Simulation summary

Sr2In (P31m), magnesium substitutional on indium (Mg_In) (6-fold site), 1 out of 9 by HSE06 (remark: doubtful: it relaxed to a cell whose proportions differ from the given one's by over 8%) → substitution energy 1.4 eV
BaRh3Ge2 (P6/mmm), yttrium substitutional on barium (Y_Ba), 1 out of 6 by optB88-vdW → substitution energy -0.6 eV
GaAlO3 (Cm), lead substitutional on gallium (Pb_Ga) (site 2 of 3), 1 out of 9 by rev-vdW-DF2 (remark: doubtful: it includes the strain energy of another functional's geometry) → substitution energy 3.1 eV
Au2Zn2In (I4/mmm), lead substitutional on indium (Pb_In), 1 out of 5 by rMS-RPBEl (remark: doubtful: it includes the strain energy of another functional's geometry) → substitution energy 0.1 eV